PBEsol on HSE06 geometries gives Mn on the Hf site in hafnon (hafnium orthosilicate) (charge +1, spin 2, about Cs symmetry, nucleus: Mn with 6 O at 1.89 to 2.10 Å, part of the defect and with the most spin) (remark: the ground state is unsure) a ∫(ρ↑ − ρ↓) dV over the atom's Voronoi cell of 2.813 electrons.